First-principles data

Q: What does PBEsol+D3 give for Au2ClF3 (C2, #5) (C2 order with 38% unlike pairs) (remark: doubtful: it includes the strain energy of another functional's geometry)?
A: The ΔE relative to the C2 ordered structure (50% unlike pairs) is 27.35 meV/atom.

Q: What does MS0 give for Cu2B2SSe3 (Pc, #7) (remark: doubtful: it includes the strain energy of another functional's geometry)?
A: The ΔE relative to the C2 ordered structure (50% unlike pairs) is 4.299 meV/atom.